When near-interfacial oxygen vacancy in the GeO<sub>2</sub>/Ge(111) system (3.0 Å from interface 1 in a-GeO<sub>2</sub>, coordinated by 2 Ge) is calculated with TASK (remark: one site in one model; one charge is only metastable; the same calculation in HSE06 missed its lab check), the +1/0 trap level above the germanium valence band edge is -2.25 eV.